Computed values

the reaction NH3* → NH2* + H* on Mo(321) precovered with 2.7 CH2CHCH2 per nm², 1.11 nm² cell; harmonic transition-state theory on r2SCAN+rVV10//rev-vdW-DF2 (remark: the same calculation in rev-vdW-DF2 missed its lab check on clean surfaces' barriers); log10 of the forward rate constant in s⁻¹ at 200 °C 7.8; log10 of the forward rate constant in s⁻¹ at 300 °C 8.5; log10 of the forward rate constant in s⁻¹ at 400 °C 9.0; log10 of the backward rate constant in site⁻¹ s⁻¹ at 300 °C and unit coverages -4.0
the reaction Me-amd* → CH3NC(CH3)NCH2* + H* on Ru(10-15) precovered with 17.7 Si per nm², 1.35 nm² cell, Me-amd: N,N'-dimethylacetamidinate; harmonic transition-state theory on rev-vdW-DF2 (remark: this method missed its lab check on clean surfaces' barriers; the surface itself rearranges; the layer rearranges into a lower form than its reference; the layer is metastable; a lower path, on which other bonds change too, may exist); log10 of the forward rate constant in s⁻¹ at 200 °C -4.3; log10 of the forward rate constant in s⁻¹ at 300 °C -1.4; log10 of the forward rate constant in s⁻¹ at 400 °C 0.8